Calculated properties

At the r2SCAN+rVV10 level, C14H16CuN2O6 [P-1] shows an absolute difference between majority- and minority-spin VBM energies of 0.52 eV and an energy separation between the spin-up and spin-down conduction band minima of 1.14 eV.
At the r2SCAN meta-GGA level, SrMgPtAg [R3m, rhombohedral] shows a plasma energy of 4.62 eV, a Fermi-surface rms average of vF of 7.72 ×10⁵ m/s, a ρ0λ product of 18.9 ×10⁻¹⁶ Ω m², a smallest principal plasma frequency of 3.55 eV, a max. plasma freq. of 5.07 eV and a product of resistivity and electron mean free path along the most favourable axis of 16.8 ×10⁻¹⁶ Ω m².
At the r2SCAN meta-GGA level, ordered Sr0.5Ca0.5Au5 [Pmmm, orthorhombic] shows an enthalpy of formation of -0.5 eV per atom.
At the r2SCAN meta-GGA level, Ce2FeO2S2 [C2/m] shows a principal component of the electric field gradient at the iron site of 5.03 ×10²¹ V/m², an EFG asymmetry parameter η at the Fe site of 0.23, a principal component of the electric field gradient at the oxygen site of 2.10 ×10²¹ V/m², an EFG asymmetry parameter η at the O site of 0.29, an O quadrupolar coupling magnitude of 1.30 MHz and a highest pure quadrupole resonance frequency of oxygen of 0.384 MHz.
According to r2SCAN meta-GGA, Ti3VMo [P2_1/m, monoclinic] has an atomic volume of 16 Å³ per atom.
According to r2SCAN+rVV10, Rb3PtP2 [C2/c, monoclinic] has an ε2^inter(0.5 eV) of 0.85, an ε2^inter(0.75 eV) of 0.18, an ε2^inter(1 eV) of 0.52, an ε2^inter(1.25 eV) of 1.2, an ε2^inter(1.5 eV) of 3.6 and an ε2^inter(2 eV) of 4.9.
According to r2SCAN+rVV10, BaCa2PbI8 [P2/m, monoclinic] has a principal component of the electric field gradient at the barium site of 0.94 ×10²¹ V/m², an EFG asymmetry parameter η at the Ba site of 0.95, a Ba quadrupolar coupling magnitude of 5.37 MHz, a highest pure quadrupole resonance frequency of barium of 3.07 MHz, a principal component of the electric field gradient at the calcium site of -0.45 ×10²¹ V/m² and an EFG asymmetry parameter η at the Ca site of 0.86.
According to r2SCAN+rVV10, Rb2HgTeS [P2_1/m, monoclinic] has a dE_g/dP of 52.5 meV/GPa, a calculated band-gap deformation potential dE_g/d ln V of -0.74 eV, a calculated aV (lowest direct gap) of -0.74 eV and an inverse volume compressibility of 14.1 GPa.
According to r2SCAN meta-GGA, ScTi3N4 [Cmmm] has an ε2^inter(3 eV) of 2.7 and an ε2^inter(5 eV) of 8.3.
At the r2SCAN meta-GGA level, MgAg12In3 [P4/mmm, tetragonal] shows a real part of the relative permittivity at 633 nm of -19 and an optical dielectric constant (imaginary part, 633 nm) of 6.2.
At the r2SCAN meta-GGA level, NbNi5Ga4 [P4/mmm, tetragonal] shows a number of electrons in occupied 4p states per Ga atom of 2.4 and a band center ε_4p − EF of occupied Ga states of -4.76 eV.
At the r2SCAN+rVV10 level, AcAgS2 [P-42_1m, tetragonal] shows a shortest Ag–S distance of 2.65 Å and a shortest Ac–S distance of 2.94 Å.
At the r2SCAN meta-GGA level, Sc4PdInGa2 [R-3m, rhombohedral] shows a principal component of the electric field gradient at the palladium site of 3.56 ×10²¹ V/m², an EFG asymmetry parameter η at the Pd site of 0.00, a Pd quadrupolar coupling magnitude of 56.9 MHz, a highest pure quadrupole resonance frequency of palladium of 17.1 MHz, a principal component of the electric field gradient at the indium site of -2.50 ×10²¹ V/m² and an EFG asymmetry parameter η at the In site of 0.00.
According to r2SCAN meta-GGA, La2Rh3Cu [R-3m, rhombohedral] has a wavelength at the reflectance minimum of 440 nm and a reflectance at the dip minimum of 50 %.
At the r2SCAN meta-GGA level, CaAg3Al3 [P21/m] shows an ε2^inter(3 eV) of 12 and an ε2^inter(5 eV) of 3.7.
At the r2SCAN+U level, RbSrCrF6 [Imma] shows a number of electrons in occupied 4p states per Rb atom of 6.0, an occupied Rb 4p band center relative to the valence band maximum of -8.47 eV, a number of electrons in occupied 3d states per Cr atom of 3.9, an occupied Cr 3d band center relative to the valence band maximum of -2.14 eV, a number of electrons in occupied 2p states per F atom of 5.7 and an occupied F 2p band center relative to the valence band maximum of -3.29 eV.
According to r2SCAN+rVV10, InZrTe2 [R3m] has an ε2^inter(0.5 eV) of 7.6, an ε2^inter(0.75 eV) of 15, an ε2^inter(1 eV) of 26, an ε2^inter(1.25 eV) of 18, an ε2^inter(1.5 eV) of 17 and an ε2^inter(2 eV) of 7.9.
According to r2SCAN meta-GGA, sodium permanganate [P2_1/c, monoclinic] has a shear modulus of 11.4 GPa, a Young's modulus E of 29.3 GPa, a negative ratio of transverse to axial strain of 0.29, a ρ_calc of 2.81 g/cm³, an inverse volume compressibility of 21.8 GPa and a universal elastic anisotropy (AU) of 1.6.
According to r2SCAN+rVV10, C4H16Br3CeO4 [P-1] has a bulk modulus K of 14 GPa.
According to r2SCAN meta-GGA, Rh6B2P [C2/m] has an enthalpy of formation of -0.4 eV per atom.
At the r2SCAN+rVV10 level, C14H14Cl2FeN3O3 [P-1, triclinic] shows a mean Bader charge on nitrogen atoms of -1.36 e, a mean Bader charge on hydrogen atoms of 0.12 e, a mean Bader charge on iron atoms of 1.73 e, a mean Bader charge on carbon atoms of 0.40 e, a mean Bader charge on oxygen atoms of -1.20 e and a mean Bader charge on chlorine atoms of -0.64 e.
At the r2SCAN+rVV10 level, NaZn2(SO3)2(OH)·H2O [P-1, triclinic] shows a 11 component of the elastic stiffness tensor in Voigt notation of 136 GPa, a 12 component of the elastic stiffness tensor in Voigt notation of 40.6 GPa, a 13 component of the elastic stiffness tensor in Voigt notation of 37.5 GPa, a 22 component of the elastic stiffness tensor in Voigt notation of 71.2 GPa, a 23 component of the elastic stiffness tensor in Voigt notation of 40.9 GPa and a 33 component of the elastic stiffness tensor in Voigt notation of 85.3 GPa.
According to r2SCAN shifted to the HSE06 gap, CsTlBeF4 [P2_1/m, monoclinic] has a refractive index n for 589 nm light polarised almost normal to the a–b plane of 1.64, a real part of the refractive index at 589 nm with the electric field 3° off the a axis of 1.66 and a real part of the refractive index for E ∥ b at 589 nm of 1.68.
At the r2SCAN+U level, GdMn2O5 [Pbam] shows a shear modulus of 87.0 GPa, a Young's modulus E of 223 GPa, a negative ratio of transverse to axial strain of 0.28, a ρ_calc of 6.43 g/cm³, an inverse volume compressibility of 167 GPa and a universal elastic anisotropy (AU) of 0.34. When it is measured, the density is 6.46 g/cm³ (X-ray).
At the r2SCAN meta-GGA level, Ti2Pd2Cu3 [C2/m, monoclinic] shows a principal component of the electric field gradient at the titanium site of 1.42 ×10²¹ V/m², an EFG asymmetry parameter η at the Ti site of 0.20, a Ti quadrupolar coupling magnitude of 8.50 MHz, a highest pure quadrupole resonance frequency of titanium of 1.81 MHz, a principal component of the electric field gradient at the palladium site of -3.43 ×10²¹ V/m² and an EFG asymmetry parameter η at the Pd site of 0.93.
According to r2SCAN+rVV10, C8H4Br2O2 [C2/c, monoclinic] has a shortest C–H distance of 1.08 Å, a shortest C–C distance of 1.36 Å, a shortest C–O distance of 1.36 Å and a shortest C–Br distance of 1.87 Å.
At the r2SCAN meta-GGA level, CoNi2 [Pnma, orthorhombic] shows a volume scaling exponent of the magnetic moment of 0.51 and an inverse volume compressibility of 221 GPa.
According to r2SCAN+rVV10, Na2PbPaCl8 [P2/m] has a conduction-band density-of-states effective mass of 12 m₀, an effective density of states in the conduction band at 300 K of 1.1e+21 per cm³, a separation between the lowest conduction band and the next one of the same spin of 0.00 eV, an energy separation to the opposite-spin conduction band minimum of 0.30 eV, a mh* (DOS) of 19 m₀ and an effective density of states in the valence band at 300 K of 2.1e+21 per cm³.
At the r2SCAN meta-GGA level, Fe7CoN2 [Fm-3m] shows a saturation magnetization of 2.25 T and a spin polarization at EF of -75 %.
At the HSE06 hybrid DFT level, LiTaO2 [P6_3/mmc, hexagonal] shows a calculated energy band gap of 2.7 eV.
At the r2SCAN+rVV10 level, KNaAuP [P2_1/m, monoclinic] shows a shortest Au–P distance of 2.41 Å, a shortest Na–P distance of 2.96 Å and a shortest K–P distance of 3.19 Å.
According to r2SCAN+rVV10, Cs2Sc2ZrTe6 [C2/m, monoclinic] has a number of electrons in occupied 5p states per Te atom of 4.7 and an occupied Te 5p band center relative to the valence band maximum of -2.30 eV.